First-principles data

CdCN2 (space group R-3m), Lu substituting for Cd, 1 in 13 / DFT (r2SCAN) / lattice constant a: 3.553 Å / lattice constant c: 14.62 Å / mean distance from the doped site to its 6 nearest neighbours: 2.300 Å / change in volume per atom: 0.779 %
PbSn$_3$Si$_2$ (space group I$\bar{4}$m2, tetragonal) / DFT (r2SCAN) / lattice constant a: 4.398 Å / lattice constant c: 18.97 Å / density: 5.608 g/cm³ / mean distance to the nearest neighbour: 2.674 Å / mean distance from Pb to its 4 nearest neighbours: 2.852 Å
Pb$_2$MgS$_3$ (space group Immm, orthorhombic) / DFT (r2SCAN) / lattice constant a: 3.969 Å / lattice constant b: 5.825 Å / lattice constant c: 12.34 Å
InS (space group Pnnm), Ge substituting for In, 1 in 16 / DFT (r2SCAN) / lattice constant a: 4.629 Å / lattice constant b: 10.73 Å / lattice constant c: 3.942 Å / mean distance from the doped site to its 4 nearest neighbours: 2.528 Å / change in volume per atom: -1.417 %
Ga$_2$Lu$_2$B$_4$O$_{11}$N (space group P1, triclinic) / hybrid DFT (HSE06) / lattice constant a: 4.725 Å / lattice constant b: 4.747 Å / lattice constant c: 10.64 Å
Sn$_2$In$_2$Sr$_3$ (space group Immm, orthorhombic), Zn-on-Sn substitution, 1 in 10 / DFT (r2SCAN) / lattice constant a: 4.633 Å / lattice constant b: 4.975 Å / lattice constant c: 20.67 Å / mean distance from the doped site to its 2 nearest neighbours: 2.684 Å / change in volume per atom: -0.415 %
VZnInF$_6$ (space group P312, trigonal) / DFT-PBEsol / lattice constant a: 5.348 Å / lattice constant c: 5.793 Å / density: 3.994 g/cm³ / mean distance to the nearest neighbour: 2.040 Å / shortest distance between two atoms: 1.942 Å
wurtzite InAs (space group P6$_3$mc, hexagonal) / hybrid DFT (HSE06) / lattice constant a: 4.311 Å / lattice constant c: 7.077 Å / density: 5.531 g/cm³ / mean distance to the nearest neighbour: 2.643 Å / mean distance from In to its 4 nearest neighbours: 2.645 Å; vs experimental value: a = 4.274 Å (wurtzite); InAs (F-43m): density = 5.67 g/cm³
GaAuTe$_2$ (space group P1, triclinic), Bi-on-Te substitution (site 1 of 4), 1 in 12 / r2SCAN+D3(BJ) / lattice constant a: 4.359 Å / lattice constant b: 7.352 Å / lattice constant c: 8.116 Å / mean distance from the doped site to its 4 nearest neighbours: 2.805 Å / change in volume per atom: -1.582 %
CrZnSnSe$_4$ (space group Imma, orthorhombic), Sb-on-Sn substitution, 1 in 4 / DFT (r2SCAN) / lattice constant a: 7.730 Å / lattice constant b: 7.741 Å / lattice constant c: 10.97 Å / mean distance from the doped site to its 6 nearest neighbours: 2.810 Å / change in volume per atom: 0.611 %
Ga$_2$In$_4$As$_3$Sb$_3$ (space group P1, triclinic), Zn-on-Ga substitution (next to 1 As and 3 Sb), 1 in 6 / DFT (r2SCAN) / lattice constant a: 4.340 Å / lattice constant b: 8.754 Å / lattice constant c: 9.795 Å / mean distance from the doped site to its 4 nearest neighbours: 2.594 Å / change in volume per atom: -0.739 %
PtLa$_2$N$_2$ (space group I4/mmm, tetragonal) / DFT (r2SCAN) / lattice constant a: 3.741 Å / lattice constant c: 12.77 Å
AlCo$_2$Si (space group Fm$\bar{3}$m, cubic), Ga-on-Si substitution, 1 in 8 / DFT (r2SCAN) / lattice constant a: 5.583 Å / mean distance from the doped site to its 8 nearest neighbours: 2.465 Å / change in volume per atom: 0.764 %
SnIn$_2$Ni$_6$Sb (space group P$\bar{6}$m2, hexagonal), Co-on-Ni substitution (next to 2 In, 6 Ni and 3 Sb), 1 in 24 / DFT (r2SCAN) / lattice constant a: 4.151 Å / lattice constant c: 10.29 Å / mean distance from the doped site to its 11 nearest neighbours: 2.601 Å / change in volume per atom: -0.098 %
Mo$_2$W$_2$STe$_7$ (space group Cm, monoclinic) / r2SCAN+rVV10 / lattice constant a: 28.91 Å / lattice constant b: 3.494 Å / lattice constant c: 6.050 Å / density: 8.249 g/cm³ / mean distance to the nearest neighbour: 2.647 Å / mean distance from S to its 3 nearest neighbours: 2.439 Å
C15 Co$_2$Ta (space group Fd$\bar{3}$m, cubic), Ru-on-Co substitution, 1 in 16 / DFT (r2SCAN) / lattice constant a: 6.786 Å / mean distance from the doped site to its 6 nearest neighbours: 2.457 Å / change in volume per atom: 1.430 %